Simulation summary

Compound & Symmetry & Theory & Result \\
\hline
La4Sn2C & I4/mmm & DFT (r2SCAN) & orbital-resolved DOS at E$_{F}$ for La 5d (eV⁻¹ per La atom) 0.13; orbital-resolved DOS at E$_{F}$ for La 4f (eV⁻¹ per La atom) 0.021; orbital-resolved DOS at E$_{F}$ for Sn 5s (eV⁻¹ per Sn atom) 0.001; orbital-resolved DOS at E$_{F}$ for Sn 5p (eV⁻¹ per Sn atom) 0.073; orbital-resolved DOS at E$_{F}$ for C 2p (eV⁻¹ per C atom) 0.070 \\
Pt$_{2}$AuB & R$\bar{3}$m, #166 & DFT (r2SCAN) & perceptual lightness L* 78; a* value 1; CIELAB b* 9; chroma (C*$_{ab}$) 9 \\
BaSrCaWO6 & P-1 & hybrid DFT (HSE06) & calculated band gap 4.51 eV \\
LiVMoF6 & P-31c & r2SCAN+SOC & local orbital moment on V for spin quantisation along the c axis -0.025 μB; local orbital moment on Mo for spin quantisation along the c axis -0.071 μB; V orbital moment for magnetization along [1 $\bar{1}$ 0] -0.024 μB; Mo orbital moment for magnetization along [1 $\bar{1}$ 0] -0.070 μB \\
C$_{5}$H$_{12}$Br$_{3}$Cu$_{2}$N & P$\bar{1}$, #2 & hybrid DFT (HSE06) & calculated band gap 3.73 eV \\
TlCaMnBr$_{5}$ & C2/c, #15 & r2SCAN+U+rVV10 & ΔE$_{f}$ -1.52 eV atom⁻¹ \\
Pb$_{3}$CuO$_{4}$ & Cmcm, #63 & r2SCAN+rVV10 & net spin moment 0.00 μB per atom \\
La$_{2}$GeB$_{2}$O$_{8}$ & Pbcn, #60 & DFT (r2SCAN) & splitting of the top two valence bands 0.00 eV \\
Rb$_{2}$AgBr$_{2}$Cl$_{2}$ & Pmm2, #25 & r2SCAN+rVV10 & silver electric field gradient (V$_{zz}$) 6.47 ×10²¹ V/m²; EFG asymmetry parameter η at the Ag site 0.02; bromine electric field gradient (V$_{zz}$) 35.0 ×10²¹ V/m²; EFG asymmetry parameter η at the Br site 0.09; Br NQCC (absolute value) 261 MHz; highest-frequency Br NQR line 131 MHz \\
Ba2ThPuO6 & C2/m & r2SCAN+U & V/N 17.6 Å^3/atom \\
C$_{21}$H$_{30}$CuF$_{6}$Sb & R3, #146 & hybrid DFT (HSE06) & calculated E$_{g}$^dir 4.76 eV; calculated band-gap energy (incl. SOC) 4.75 eV; calculated direct gap E$_{g}$,dir with spin-orbit coupling included 4.76 eV \\
HfZrAu$_{4}$ & P4/mmm, #123 & DFT (r2SCAN) & plasma frequency ω$_{p}$ 2.77 eV; r.m.s. Fermi speed 3.64 ×10⁵ m/s; bulk resistivity × electron mean free path 27.3 ×10⁻¹⁶ Ω m²; plasma frequency along the direction where it is lowest 2.34 eV; plasma frequency along the direction where it is highest 2.96 eV; ρ × λ (best axis) 23.5 ×10⁻¹⁶ Ω m² \\